[r2SCAN] VFeAs2 (P21/m): crystallographic density D_x = 6.99 g/cm^3, decomposition energy (negative if stable) = 35 meV atom⁻¹, crystal binding energy relative to isolated atoms = 4.12 eV per atom, density of states at the Fermi level = 0.49 per eV per atom
[r2SCAN+rVV10] Cs2InGaBr6 (Fm-3m): calculated band gap = 1.00 eV